DFT results

| crystal | case | theory | remark | largest harmonic wavenumber of the hydrogen vibrations [cm-1] | Bader charge of the hydrogen atom [e] |
|---|---|---|---|---|---|
| hydrogen substituting for oxygen (H_O) in amorphous InGaZnO4 generated with a cooling rate of 270 K/ps | q = +1, d(H–Ga) = 1.53 Å, d_min(H···O) = 2.58 Å | r2SCAN meta-GGA | a learned potential made the glass; this method's wavenumbers just missed their lab check | 2061 | -0.36 |
| H_O (one H on an O site) in amorphous In-Ga-Zn oxide with In:Ga:Zn = 2:1:1 | Ga–H–In bridge in charge state +1, Ga–H 1.60 Å, H–In 2.21 Å, min. H···O separation 2.82 Å | r2SCAN meta-GGA | a learned potential made the glass; this method's wavenumbers just missed their lab check | 1711 | -0.43 |
| one H trapped in an O vacancy in amorphous Ga2O3 | charge +1, H coordinated by 2 Ga (1.65 Å, 1.73 Å), nearest-neighbour O of H at 2.40 Å | r2SCAN meta-GGA | a learned potential made the glass; this method's wavenumbers just missed their lab check | 1754 | -0.49 |
| O vacancy holding one H in amorphous Ga-Zn oxide (Ga:Zn = 5:1) | q = -1, d(H–Ga) = 1.60 Å, d_min(H···O) = 2.41 Å | r2SCAN meta-GGA | a learned potential made the glass; this method's wavenumbers just missed their lab check | 1738 | -0.45 |
| H interstitial in amorphous In-Ga-Zn-O (In:Ga:Zn = 3:2:1) | charge -1, H coordinated by 2 In (1.74 Å, 2.00 Å), nearest-neighbour O of H at 2.13 Å | r2SCAN meta-GGA | a learned potential made the glass; this method's wavenumbers just missed their lab check | 1855 | -0.41 |
| an O vacancy holding one H in amorphous In-Ga-Zn oxide (In:Ga:Zn = 1:1:2) | charge +1, with H bonded to Ga at 1.68 Å, Zn at 1.92 Å, In at 2.22 Å, and 2.70 Å from the nearest O | r2SCAN meta-GGA | a learned potential made the glass; this method's wavenumbers just missed their lab check | 1477 | -0.50 |
| H_O (one H on an O site) in amorphous In-Ga-Zn oxide with In:Ga:Zn = 1:3:2 | charge +1, H coordinated by 2 Zn (1.63 Å, 1.73 Å), nearest-neighbour O of H at 2.74 Å | r2SCAN meta-GGA | a learned potential made the glass; this method's wavenumbers just missed their lab check | 1504 | -0.41 |